DFT results

Compound	Case	Functional	Remark	log10 of the net rate per site in s⁻¹ at 150 °C, ignoring competing reactions	log10 of the net rate per site in s⁻¹ at 250 °C, ignoring competing reactions	log10 of the net rate per site in s⁻¹ at 350 °C, ignoring competing reactions	log10 of the net rate per site in s⁻¹ at 450 °C, ignoring competing reactions
model SiOCH: methylated a-SiO2, 2.8 Si-CH3 nm⁻², 1.4 OH nm⁻²	reaction O-H* + GeCl4 → O-GeCl3* + HCl, 1.45 nm² supercell, gas pressure 10 Pa	transition-state theory on rev-vdW-DF2//r2SCAN+rVV10	this method missed its lab check on sticking probabilities; one patch of a glass that a learned potential made; the slab may have a lower form	-7.8	-6.4	-5.5	-4.7